reaction Rh(C2H4)2(acac)* → Rh(C2H4)(acac)* + C2H4* on Rh(111) precovered with 10.2 Si per nm², 1.57 nm² cell, acac: acetylacetonate / rev-vdW-DF2 (remark: this method missed its lab check on clean surfaces' barriers; no saddle was found on the path; the clean surface's value is doubtful; further bonds break past the saddle; it binds differently on the clean surface) / gas-referenced peak energy of the proposed pathway relative to that on the bare surface: -0.97 eV
MoCl5* → MoCl4* + Cl* on Mo(321) precovered with 7.2 Cl/nm², surface cell area 1.11 nm² / rev-vdW-DF2 (remark: this method missed its lab check on clean surfaces' barriers; the barrier may be too high, as the path starts above the reactants' lowest state; the layer rearranges into a higher form than its reference, and a lower one may exist; no saddle was found on the path; the clean surface's value is doubtful) / gas-referenced peak energy of the proposed pathway relative to that on the bare surface: 4.35 eV
the reaction SiH3N(CH3)2* → SiH2N(CH3)2* + H* on Si-terminated CoSi2(111) precovered with 5.4 Co per nm², 1.12 nm² cell / RPBE//rev-vdW-DF2 (remark: the clean surface was searched harder than the layer; no saddle was found on the path; it binds differently on the clean surface; the clean surface's value is doubtful) / gas-referenced peak energy of the proposed pathway relative to that on the bare surface: -2.26 eV